Fe2SmGe2 (I4/mmm)
functional: r2SCAN
CIELAB lightness: 73
CIE 1976 a* coordinate: 2
colour coordinate b*: 4
CIE 1976 a,b chroma: 5

AuPt6Rh (C2/m)
functional: r2SCAN
Rh 4d partial density of states at the Fermi level per eV per Rh atom: 1.44
Pt 5d partial density of states at the Fermi level per eV per Pt atom: 1.17
Au 5d partial density of states at the Fermi level per eV per Au atom: 0.31